Within PET-MAD-S 1.6 (machine-learned potential), MoGeP (P4/nmm) is found to have an elastic constant C44 of 62.02 GPa and a polycrystalline Poisson's ratio ν (Hill average) of 0.277.
Ta2Ti3CN4 (P3m1) was studied in MACE-MPA-0 (machine-learned potential), where its elastic constant C44 equals 22.04 GPa, its polycrystalline Poisson's ratio ν (Hill average) equals 0.370, its longitudinal sound velocity v_l (polycrystalline) equals 6.862 km s⁻¹, its v_t (polycrystal) equals 3.112 km s⁻¹ and its Debye temperature from elastic wave velocities equals 477.7 K.
Within EAM (force field), Ni4Pt3Co (P4/mmm) is found to have an elastic constant C44 of 90.34 GPa, a polycrystalline Poisson's ratio ν (Hill average) of 0.372, a longitudinal sound velocity v_l (polycrystalline) of 4.211 km s⁻¹, a v_t (polycrystal) of 1.903 km s⁻¹ and a Debye temperature from elastic wave velocities of 277.7 K.
Within PET-MAD-S 1.6 (machine-learned potential), ZnAgSc2 (P4/mmm) is found to have an elastic constant C44 of 51.52 GPa, a polycrystalline Poisson's ratio ν (Hill average) of 0.286, a longitudinal sound velocity v_l (polycrystalline) of 4.759 km s⁻¹, a v_t (polycrystal) of 2.607 km s⁻¹ and a Debye temperature from elastic wave velocities of 322.2 K.
Sr2CdCu (R3m) was studied in MACE-MPA-0 (machine-learned potential), where its elastic constant C44 equals 8.50 GPa, its polycrystalline Poisson's ratio ν (Hill average) equals 0.313, its longitudinal sound velocity v_l (polycrystalline) equals 2.716 km s⁻¹, its v_t (polycrystal) equals 1.417 km s⁻¹ and its Debye temperature from elastic wave velocities equals 142.3 K.
Within PET-MAD-S 1.6 (machine-learned potential), InGaSb2 (P3m1) is found to have an elastic constant C44 of 21.76 GPa, a polycrystalline Poisson's ratio ν (Hill average) of 0.267, a calculated Vickers hardness (empirical relation) of 3.697 GPa, a longitudinal sound velocity v_l (polycrystalline) of 3.721 km s⁻¹, a v_t (polycrystal) of 2.099 km s⁻¹ and a Debye temperature from elastic wave velocities of 219.0 K.
TaB4 (P63/mmc) was studied in PET-OMAD-S (machine-learned potential), where its elastic constant C44 equals 128.8 GPa, its polycrystalline Poisson's ratio ν (Hill average) equals 0.236, its longitudinal sound velocity v_l (polycrystalline) equals 7.143 km s⁻¹, its v_t (polycrystal) equals 4.200 km s⁻¹ and its Debye temperature from elastic wave velocities equals 676.8 K.
NaGaSiO4 (I-4) was studied in PET-OMAD-S (machine-learned potential), where its elastic constant C44 equals 34.43 GPa, its polycrystalline Poisson's ratio ν (Hill average) equals 0.283, its longitudinal sound velocity v_l (polycrystalline) equals 5.129 km s⁻¹, its v_t (polycrystal) equals 2.822 km s⁻¹ and its Debye temperature from elastic wave velocities equals 392.2 K.
Within GGA-PBEsol, PtLi2Sb (F-43m) is found to have an elastic constant C44 of 64.05 GPa and a polycrystalline Poisson's ratio ν (Hill average) of 0.336.
In6AlP7 (R3m) was studied in PET-OMat-S (machine-learned potential), where its elastic constant C44 equals 28.41 GPa, its polycrystalline Poisson's ratio ν (Hill average) equals 0.274, its calculated Vickers hardness (empirical relation) equals 4.897 GPa, its longitudinal sound velocity v_l (polycrystalline) equals 4.909 km s⁻¹, its v_t (polycrystal) equals 2.738 km s⁻¹ and its Debye temperature from elastic wave velocities equals 308.1 K.
Within SevenNet-0 (machine-learned potential), PbSr3S4 (P4/mmm) is found to have an elastic constant C44 of 17.70 GPa, a polycrystalline Poisson's ratio ν (Hill average) of 0.283, a longitudinal sound velocity v_l (polycrystalline) of 4.293 km s⁻¹, a v_t (polycrystal) of 2.360 km s⁻¹ and a Debye temperature from elastic wave velocities of 258.9 K.
Within N12, Hg6CdSe5Te2 (R3m) is found to have an elastic constant C44 of 12.46 GPa, a polycrystalline Poisson's ratio ν (Hill average) of 0.348, a longitudinal sound velocity v_l (polycrystalline) of 2.878 km s⁻¹, a v_t (polycrystal) of 1.389 km s⁻¹ and a Debye temperature from elastic wave velocities of 147.8 K.
SnAgTi6 (P-6m2) was studied in PET-OMat-S (machine-learned potential), where its elastic constant C44 equals 44.89 GPa, its polycrystalline Poisson's ratio ν (Hill average) equals 0.312, its longitudinal sound velocity v_l (polycrystalline) equals 5.431 km s⁻¹, its v_t (polycrystal) equals 2.840 km s⁻¹ and its Debye temperature from elastic wave velocities equals 362.8 K.
Within PET-OMat-S (machine-learned potential), ordered Sc0.6Ga0.2Al0.2N (R3m) is found to have an elastic constant C44 of 39.42 GPa, a polycrystalline Poisson's ratio ν (Hill average) of 0.322, a longitudinal sound velocity v_l (polycrystalline) of 7.707 km s⁻¹, a v_t (polycrystal) of 3.951 km s⁻¹ and a Debye temperature from elastic wave velocities of 556.5 K.
IrKS2 (R3m) was studied in PET-OMAD-S+D3(BJ) (machine-learned potential), where its elastic constant C44 equals 38.68 GPa, its polycrystalline Poisson's ratio ν (Hill average) equals 0.283, its longitudinal sound velocity v_l (polycrystalline) equals 4.626 km s⁻¹, its v_t (polycrystal) equals 2.545 km s⁻¹ and its Debye temperature from elastic wave velocities equals 316.9 K.
Rh6TaW (P-6m2) was studied in MACE-MPA-0 (machine-learned potential), where its elastic constant C44 equals 105.8 GPa, its polycrystalline Poisson's ratio ν (Hill average) equals 0.307, its longitudinal sound velocity v_l (polycrystalline) equals 5.929 km s⁻¹, its v_t (polycrystal) equals 3.127 km s⁻¹ and its Debye temperature from elastic wave velocities equals 426.1 K.
Within PET-OMat-S (machine-learned potential), Al5CoMo (P4/mmm) is found to have an elastic constant C44 of 81.32 GPa, a polycrystalline Poisson's ratio ν (Hill average) of 0.286, a longitudinal sound velocity v_l (polycrystalline) of 6.976 km s⁻¹, a v_t (polycrystal) of 3.819 km s⁻¹ and a Debye temperature from elastic wave velocities of 513.5 K.
Within SevenNet-0 (machine-learned potential), CuAgCa2As2 (P-6m2) is found to have an elastic constant C44 of 20.82 GPa, a polycrystalline Poisson's ratio ν (Hill average) of 0.339, a longitudinal sound velocity v_l (polycrystalline) of 4.183 km s⁻¹, a v_t (polycrystal) of 2.063 km s⁻¹ and a Debye temperature from elastic wave velocities of 247.9 K.
CaRh3InGe (P-6m2) was studied in GGA-PBEsol, where its elastic constant C44 equals 68.39 GPa, its ħω_p (directional average) equals 5.216 eV, its in-plane Drude plasma frequency equals 2.816 eV, its Drude plasma frequency for light polarized along c equals 8.109 eV, its (ρλ)_avg over directions equals 11.75 10⁻¹⁶ Ω m² and its basal-plane ρλ equals 29.81 10⁻¹⁶ Ω m².
HgAg2GeTe4 (I-42m) was studied in MACE-MPA-0 (machine-learned potential), where its elastic constant C44 equals 15.16 GPa, its maximum zone-centre phonon frequency ω_max of the modelled cell equals 178.5 cm⁻¹, its polycrystalline Poisson's ratio ν (Hill average) equals 0.353, its longitudinal sound velocity v_l (polycrystalline) equals 2.801 km s⁻¹, its v_t (polycrystal) equals 1.336 km s⁻¹ and its Debye temperature from elastic wave velocities equals 138.6 K.
Within PET-MAD-S 1.6 (machine-learned potential), InCu2Mg4 (R-3m) is found to have an elastic constant C44 of 17.75 GPa, a polycrystalline Poisson's ratio ν (Hill average) of 0.400, a longitudinal sound velocity v_l (polycrystalline) of 3.869 km s⁻¹, a v_t (polycrystal) of 1.582 km s⁻¹ and a Debye temperature from elastic wave velocities of 202.0 K.
InVHfN (P-3m1) was studied in MACE-MPA-0 (machine-learned potential), where its elastic constant C44 equals 54.02 GPa, its polycrystalline Poisson's ratio ν (Hill average) equals 0.282, its longitudinal sound velocity v_l (polycrystalline) equals 4.480 km s⁻¹, its v_t (polycrystal) equals 2.470 km s⁻¹ and its Debye temperature from elastic wave velocities equals 331.0 K.
Within GFN1-xTB (tight binding), PbPd7 (I4/mmm) is found to have an elastic constant C44 of 44.71 GPa, a polycrystalline Poisson's ratio ν (Hill average) of 0.402, a longitudinal sound velocity v_l (polycrystalline) of 3.889 km s⁻¹, a v_t (polycrystal) of 1.576 km s⁻¹ and a Debye temperature from elastic wave velocities of 209.3 K.
V3TiO6 (R3) was studied in MACE-MPA-0 (machine-learned potential), where its elastic constant C44 equals 69.79 GPa, its polycrystalline Poisson's ratio ν (Hill average) equals 0.344, its longitudinal sound velocity v_l (polycrystalline) equals 7.829 km s⁻¹, its v_t (polycrystal) equals 3.816 km s⁻¹ and its Debye temperature from elastic wave velocities equals 578.0 K.